DFT results

crystal & case & functional & remark & average H–Ga ICOHP of added H bonded to 1 Ga [eV] & mean H-Ga bond order (ICOBI) for added H bonded to 1 Ga \\
\hline
H-adsorbed GaN(10-10) (θ = 12.2 H/nm², initially adsorbate-free surface) & 0.99 nm² cell & r2SCAN+rVV10 & from a provisional projection & -6.08 & 0.87 \\